Calculated properties

Calculations on rhombohedral Li7TaO6 (R3) (+0.75% uniaxial strain along [1-100]) with PET-OMat-S (machine-learned potential) yield an energy relative to the unstrained cell of 0.209 meV/atom and a uniaxial stress, positive in tension of 0.929 GPa.
With GGA-PBEsol, we obtain for Cu2TiWO6 (R-3) a density of 7.290 g/cm³, a mean distance to the nearest neighbour of 1.947 Å, a lattice constant a of 5.092 Å, a lattice constant c of 13.84 Å and a mean distance from the Ti site to its 6 nearest neighbours of 1.978 Å.
With GGA-PBEsol, we obtain for monoclinic ordered InP0.2As0.8 (Cm) (-1.5% biaxial strain in the (001) plane) a volume of 27 Å³/atom.
With WC, we obtain for hexagonal ordered Ta0.5Nb0.5C (P-6m2) (-1.5% biaxial strain in the (0001) plane) a density of states within about 0.2 eV of the Fermi level of 0.800 states/eV per atom, an energy relative to the unstrained cell of 11.31 meV/atom and a mean in-plane stress, positive in tension of -10.12 GPa.